First-principles data

[PBEsol with the coupling to phonons] La3SbN (space group Pm-3m, no. 221): Sommerfeld coefficient γ = 21.06 mJ/(mol K²)